DFT results

Task: estimate the HSEsol result for Na4Li7Cu3SnTe9 (C2221).
Answer: volume 24.3 Å³/atom

Task: estimate the r²SCAN result for NaWSi2 (I4/mmm).
Answer: volume 18.4 Å³/atom

Task: estimate the a test of r2SCAN+U's magnetic order (no splitting calculated) result for tetragonal Ti<sub>2</sub>RuO<sub>6</sub> (P-42<sub>1</sub>m) (remark: not an altermagnet, but too close in energy to one to be ranked).
Answer: mean altermagnetic splitting in HSE06 0.000 eV

Q: What does r2SCAN+rVV10 give for triclinic ZrTiWS<sub>7</sub> (P-1)?
A: The formation energy is -1.22 eV/atom.

Q: What does r²SCAN give for monoclinic ZnAl<sub>2</sub>SiN<sub>4</sub> (P2<sub>1</sub>)?
A: The magnetic moment is 0.00 μB/atom.

Task: estimate the r2SCAN+rVV10 result for monoclinic PdIn<sub>2</sub>GeTe<sub>5</sub> (P2<sub>1</sub>).
Answer: energy above competing phases 57 meV/atom and states at Fermi level 0.14 per eV per atom

Q: What does diffusion Monte Carlo on cohesion (with LDA's fixed nodes, against r2SCAN+rVV10) give for tetragonal MgBeTe<sub>2</sub> (I-42d)?
A: The correction by diffusion Monte Carlo to the cohesive energy is -0.15 eV per atom.

Q: What does r²SCAN give for monoclinic Y<sub>4</sub>Fe<sub>6</sub>NiSi<sub>9</sub> (C2)?
A: The volume is 15.3 Å³/atom.